Simulation summary

Q: What does harmonic transition-state theory on RPBE//rev-vdW-DF2 give for the reaction CH3OH* → CH3* + OH* on Ir(111) precovered with 9.7 O per nm² (1.03 nm² cell) (remark: the layer rearranges into a higher form than its reference, and a lower one may exist; the barrier may be too high, as the path starts above the reactants' lowest state; the search may have missed a lower arrangement of the layer)?
A: The log10 of the backward rate constant in s⁻¹ (300 °C, per site at unit coverages) is -1.1.

Task: estimate the harmonic transition-state theory on r²SCAN+rVV10//rev-vdW-DF2 result for HCOOH(ads) → CHOH(ads) + O(ads) on Me-amd-precovered (3.1 nm⁻²) Ru(0001) (1.59 nm² cell, Me-amd: N,N'-dimethylacetamidinate) (remark: the same calculation in rev-vdW-DF2 missed its lab check on clean surfaces' barriers; an adsorbed state may be short-lived).
Answer: log10 of the backward rate constant in s⁻¹ (300 °C, per site at unit coverages) -1.1

Task: estimate the harmonic transition-state theory on RPBE//rev-vdW-DF2 result for the reaction MoO(acac)2(OH)* → MoO2(acac)2* + H* on Mo(111) (acac: acetylacetonate) (remark: the barrier may be far too high, as the path may not begin at the reactant's lowest pose).
Answer: log10 of the backward rate constant in s⁻¹ (300 °C, per site at unit coverages) 0.4